Crystal  Space group  Case  Theory  Remark  Formation energy with Fermi level in mid gap [eV]
lead tetraborate  Pmn2<sub>1</sub>  germanium at the boron position (Ge<sub>B</sub>), Wyckoff site 4b, x = 0.12, y = 0.67, z = 0.49, growth conditions minimizing the defect formation energy  r2SCAN with HSE06 band edges  further charges may be stable  1.72
Hf<sub>3</sub>CeO<sub>8</sub>  P1  gadolinium at the cerium position (Gd<sub>Ce</sub>), growth conditions giving the lowest defect formation energy  r2SCAN with HSE06 band edges  -  0.13
lithium metatantalate  Pnma  lithium-on-tantalum antisite (Li<sub>Ta</sub>), growth conditions giving the lowest defect formation energy  r2SCAN with HSE06 band edges  further charges may be stable  3.10
TaLaBa<sub>2</sub>O<sub>6</sub>  C2/m  lanthanum-on-barium antisite (La<sub>Ba</sub>), growth conditions giving the lowest defect formation energy  r2SCAN with HSE06 band edges  further charges may be stable  -0.79